Calculations on a C atom (bonded to 2 H, N and C) of intact adsorbed BuNH2 on Ru(0001), with a quarter layer of O in hcp hollows (2×2) (coverage 0.99 per nm²) with RPBE ΔSCF on r2SCAN+rVV10 geometries (remark: not checked against measurements) yield a core-level C 1s binding-energy shift (relative to C bonded to 2 H, N and C in gaseous BuNH2, after adding the adsorbate-free surface's work function) of -0.54 eV.
With PBEsol ΔSCF on r2SCAN+rVV10 geometries, we obtain for a C atom (in C9H24N3Zr; bonded to 3 H and N; 3.9 Å above the adsorbate-free surface's top heavy atom; one of 2 alike) of the adsorbed product of the step O-H* + Zr(NEtMe)4 → O-Zr(NEtMe)3* + HNEtMe on hydroxylated α-cristobalite SiO2(101) (single silanols, 4.9 OH/nm²) (coverage 0.61 per nm²) (remark: not checked against measurements; the product may have lower forms) a shift in carbon 1s binding energy from that of carbon bonded to 3 H and N in gaseous tetrakis(ethylmethylamino)zirconium of -0.05 eV.